According to transition-state theory on r2SCAN+rVV10, the reaction C4H9S* → C4H9* + S* at a full inhibitor layer of butanethiol (bound by BuSH → C4H9S* + ½ H2; 5.9 per nm²) on clean Cu(100) (1.01 nm² of surface per supercell) (remark: this method missed its lab check on layers' densities and losses; with estimated vibrations) has a forward activation energy from the Arrhenius equation at 250 °C of 0.75 eV, a log10 of the forward Arrhenius prefactor in s⁻¹ at 250 °C of 13.5, a log10 of the forward rate coefficient in s⁻¹ at 250 °C of 6.3 and a base-10 logarithm of the per-site forward rate in s⁻¹ at 250 °C, assuming no reverse reaction of 6.3.

At the transition-state theory on r2SCAN+rVV10 level, tris(acetylacetonato)iridium adsorbed on bare Ru(0001) (1.57 nm² cell, gas at 10 Pa) (remark: crowded by its periodic images; the adsorbed molecule has a nearly broken bond) shows a lg θeq for molecular adsorption at 250 °C, with no reactions considered of 0.0.